{"compound": "tetra-auricupride (AuCu)", "system": "(110)-oriented surface, 10.1 Å thick film", "method": "DFT (PBE)", "electronic DOS in a window of about ±0.2 eV centered on the Fermi energy [states/eV per atom]": 0.301}
{"compound": "Li3Au", "space_group": "Fm-3m", "method": "DFT (PBE)", "electronic DOS in a window of about ±0.2 eV centered on the Fermi energy [states/eV per atom]": 0.333, "mean Fermi velocity ⟨v_F⟩ [10⁵ m/s]": 7.120}
{"compound": "Fe2CoPd", "space_group": "P4/mmm", "method": "DFT (PBE)", "electronic DOS in a window of about ±0.2 eV centered on the Fermi energy [states/eV per atom]": 0.729, "mean Fermi velocity ⟨v_F⟩ [10⁵ m/s]": 3.308, "spin polarization near the Fermi level [%]": -60.09, "G_Hill [GPa]": 72.24, "Young's modulus (Voigt–Reuss–Hill average) [GPa]": 190.4, "elastic tensor component C11 [GPa]": 277.3}
{"compound": "(100) NiAgCu2 surface", "space_group": "I-4m2", "system": "7.4 Å thick film", "method": "r2SCAN meta-GGA", "electronic DOS in a window of about ±0.2 eV centered on the Fermi energy [states/eV per atom]": 0.550}